Simulation summary

We ran DFT-r2SCAN on La₃Ir₄Sn₄ (space group I4̄3m) and found that its log moment slope with log volume is 0.33 and its hydrostatic bulk modulus is 123 GPa. We ran DFT-r2SCAN on TlBH₄ (space group Imm2) and found that its electron effective mass is 0.86 electron masses. When Hf(SeO₃)₂ (space group R3) is calculated with r2SCAN+rVV10, the mean Bader charge (Hf) is 2.80 e, the mean Bader charge (Se) is 2.14 e and the mean Bader charge (O) is -1.18 e. When Hf6C3O2N (space group C2/m) is calculated with DFT-r2SCAN, the interband ε2 (0.5 eV) is 80, the interband ε2 (0.75 eV) is 63, the interband ε2 (1 eV) is 31, the interband ε2 (1.25 eV) is 16, the interband ε2 (1.5 eV) is 12 and the interband ε2 (2 eV) is 9.7. When La₂NiPt₃As₄ (space group P4̄m2) is calculated with DFT-r2SCAN, the volume is 19.3 Å³ per atom. We ran DFT-r2SCAN on Tl4Cd3F10 (space group I4/mmm) and found that its distance to the next valence band is 0.00 eV. When YBi₂S₄Cl (space group C2/m) is calculated with r2SCAN with spin–orbit coupling, the valence spin splitting is 0.00 meV, the valence spin splitting coefficient α is 0.00 eV Å, the conduction spin splitting is 0.00 meV and the conduction spin splitting coefficient α is 0.00 eV Å. When Mo₄SnGeC₂ (space group P6̄m2) is calculated with DFT-r2SCAN, the mean Bader basin volume (Mo) is 13.6 Å³, the mean Bader basin volume (Sn) is 21.5 Å³, the mean Bader basin volume (Ge) is 17.1 Å³ and the mean Bader basin volume (C) is 9.6 Å³. When CaBiO3 (space group R-3) is calculated with DFT-r2SCAN, the nearest neighbours (Bi–O) is 2.24 Å and the nearest neighbours (Ca–O) is 2.34 Å. We ran r2SCAN+rVV10 on Ba₃Bi₆MgSe₁₃ (space group P2₁/m) and found that its volume is 29.1 Å³ per atom. When CaHo2S4 (space group Pnma) is calculated with DFT-r2SCAN, the electron density of states mass is 0.57 m_e, the effective density of conduction states at 300 K is 1.1e+19 per cm³, the distance to the next conduction band is 0.25 eV, the hole mass is 0.81 m_e, the hole density of states mass is 1.3 m_e and the effective density of valence states at 300 K is 3.8e+19 per cm³. We ran DFT-r2SCAN on Co₇Pd (space group P6̄m2) and found that its formation energy is 0.06 eV per atom. We ran DFT-r2SCAN on Ca₂Ag₂In₃ (space group C2/m) and found that its mean Bader charge (Ca) is 1.37 e, its mean Bader charge (Ag) is -0.86 e and its mean Bader charge (In) is -0.34 e. We ran r2SCAN+rVV10 on Sr₄As₃ (space group Pbam) and found that its bulk over shear modulus is 1.57, its longitudinal sound speed is 3.99 km/s, its transverse sound speed is 2.34 km/s, its mean sound speed is 2.60 km/s, its Debye temperature is 248 K and its minimum lattice thermal conductivity is 0.50 W/(m K). We ran DFT-r2SCAN on ZnPuO₄ (space group Pnc2) and found that its volume is 12.7 Å³ per atom. When PbGa₂I₆ (space group R3) is calculated with r2SCAN+rVV10, the electrons per atom (filled shells, Pb 6s) is 2.0, the band centre from the valence band top (filled shells, Pb 6s) is -7.42 eV, the electrons per atom (filled shells, Pb 6p) is 1.6, the electrons per atom (filled shells, Ga 4s) is 1.1, the band centre from the valence band top (filled shells, Ga 4s) is -6.49 eV and the electrons per atom (filled shells, Ga 4p) is 1.8. We ran r2SCAN+rVV10 on La₂PTe (space group R3m) and found that its mean Bader basin volume (La) is 24.1 Å³, its mean Bader basin volume (P) is 32.4 Å³ and its mean Bader basin volume (Te) is 42.2 Å³. When Hf9Mo4P (space group P63/mmc) is calculated with DFT-r2SCAN, the shear modulus is 61.8 GPa, the Young's modulus is 163 GPa, the Poisson ratio is 0.32, the density is 12.1 g/cm³, the hydrostatic bulk modulus is 146 GPa and the universal anisotropy index is 0.15. When Cu₃ZnCo₄O₁₂ (space group Im3̄) is calculated with r2SCAN+U, the quadrupole coupling size (Zn) is 0.596 MHz, the highest NQR line (Zn) is 0.179 MHz, the field gradient Vzz (Co) is -1.05 ×10²¹ V/m², the field gradient's asymmetry (Co) is 0.49, the quadrupole coupling size (Co) is 10.7 MHz and the highest NQR line (Co) is 2.24 MHz. When Li₃TlTiSe₄ (space group P4̄3m) is calculated with r2SCAN+rVV10, the formation energy is -1.16 eV per atom. When SrRh₂As₂ (space group I4/mmm) is calculated with DFT-r2SCAN, the field gradient Vzz (As) is -2.41 ×10²¹ V/m², the field gradient's asymmetry (As) is 0.00, the quadrupole coupling size (As) is 18.1 MHz and the highest NQR line (As) is 9.07 MHz. When MgSnGeO₅ (space group C2/c) is calculated with DFT-r2SCAN, the electrons per atom (filled shells, Ge 4p) is 1.0, the band centre from the valence band top (filled shells, Ge 4p) is -4.28 eV, the electrons per atom (filled shells, O 2p) is 5.1 and the band centre from the valence band top (filled shells, O 2p) is -2.52 eV. We ran r2SCAN+rVV10 on Ag2PdGeSe4 (space group I-4) and found that its mean Bader charge (Ag) is 0.34 e, its mean Bader charge (Pd) is 0.16 e, its mean Bader charge (Ge) is 0.94 e and its mean Bader charge (Se) is -0.44 e. When AgAuAl2O4 (space group P-6m2) is calculated with r2SCAN shifted to the HSE06 gap, the refractive index at 589 nm (across c) is 2.87 and the refractive index at 589 nm (along c) is 2.34. When Ni₈Si₂As (space group Immm) is calculated with DFT-r2SCAN, the volume is 11.1 Å³ per atom. We ran DFT-r2SCAN on La5MgSn3 (space group P63/mcm) and found that its states at the Fermi level per eV per atom of its element (La 5d) is 0.72, its states at the Fermi level per eV per atom of its element (La 4f) is 0.075, its states at the Fermi level per eV per atom of its element (Sn 5s) is 0.009 and its states at the Fermi level per eV per atom of its element (Sn 5p) is 0.17. We ran DFT-r2SCAN on ZrNiIr₂ (space group P4/mmm) and found that its absorption of a small sphere in water (400 to 700 nm) is 8.5 μm²/μm³ and its absorption of a small sphere in water (700 to 1350 nm) is 4.3 μm²/μm³. When B2 ScPt is calculated with DFT-r2SCAN, the unscreened plasma energy of free electrons is 7.45 eV, the lowest plasmon is 2.63 eV, the width of clear window above plasmon is 0.00 eV, the plasmonic quality −ε1/ε2 at 633 nm is 0.98, the sunlight absorbed by an opaque piece is 34 % and the daylight through a 10 nm film is 56 %. When CaSc₃Se₄ (space group Cmmm) is calculated with DFT-r2SCAN, the nearest neighbours (Sc–Se) is 2.72 Å and the nearest neighbours (Ca–Se) is 2.84 Å. We ran DFT-r2SCAN on Ti2MnB2 (space group P4/mbm) and found that its states at the Fermi level is 0.26 per eV per atom. We ran DFT-HSE06 on Sr₂HfO₄ (space group P4₂/ncm) and found that its calculated least direct gap is 5.48 eV, its calculated band gap with spin-orbit coupling is 5.41 eV and its calculated least direct gap with spin-orbit coupling is 5.45 eV. We ran DFT-r2SCAN on YBO3 (space group Pnma) and found that its field gradient Vzz (Y) is 9.89 ×10²¹ V/m², its field gradient's asymmetry (Y) is 0.27, its field gradient Vzz (B) is 2.78 ×10²¹ V/m², its field gradient's asymmetry (B) is 0.06, its quadrupole coupling size (B) is 2.73 MHz and its highest NQR line (B) is 1.37 MHz.